Computed values

strontium zinc antimonide SrZnSb2 [P4/nmm], Ca_Sr center, 1-in-8 replacement by MS1 (remark: doubtful: it includes the strain energy of another functional's geometry) => substitutional energy 0.3 eV
CaRh3Ga2 [P6/mmm], Pb substituting for Ga, 1 in 12 by HSE => substitutional energy 1.5 eV
Ti7As2S2 [Imm2], Se_S center, 1-in-6 replacement by r2SCAN+rVV10 => substitutional energy 1.0 eV
cadmium mercury selenide CdHg3Se4 [I-42m], As_Se center, 1-in-16 replacement by r2SCAN+rVV10 (remark: doubtful: it includes the strain energy of another functional's geometry) => substitutional energy 1.4 eV